Q: What does DD-PBE0 on HSE06 geometries give for the Ta$_\text{Ge}$ defect in Ge-I (at the measured lattice, charge -1, spin 1, about Td symmetry, nucleus: Ge with 3 Ge at 2.44 Å and 1 Ta at 2.52 Å, 2.52 Å from the atom with the most spin, mean of 4 alike) (remark: the isotropic part lacks core polarization)?
A: The isotropic ⁷³Ge hyperfine coupling a is 13.1 MHz and the axial ⁷³Ge hyperfine coupling b (A∥ = a + 2b) is 0.29 MHz.

Q: What does DFT-HSE06 give for the Cd$_\text{Ge}$ defect in tetragonal GeO$_{2}$ (charge 0, spin 1, about D2h symmetry, nucleus: Ge with 6 O at 1.87 to 1.89 Å, 3.46 Å from the atom with the most spin, mean of 4 alike) (remark: the isotropic part lacks core polarization)?
A: The isotropic ⁷³Ge hyperfine coupling a is 3.04 MHz and the axial ⁷³Ge hyperfine coupling b (A∥ = a + 2b) is -0.08 MHz.

Q: What does r2SCAN on HSE06 geometries give for the Mn$_\text{Si}$ defect in zinc-blende Si$_{0.5}$Ge$_{0.5}$ (an ordered alloy, charge 0, spin 3/2, about C3v symmetry, nucleus: Ge with 3 Si at 2.38 Å and 1 Mn at 2.45 Å, 2.45 Å from the atom with the most spin) (remark: may be spin-contaminated; sensitive to the k-mesh; rough, as it's sensitive to the k-mesh; the isotropic part lacks core polarization)?
A: The isotropic ⁷³Ge hyperfine coupling a is 4.28 MHz and the axial ⁷³Ge hyperfine coupling b (A∥ = a + 2b) is -0.27 MHz.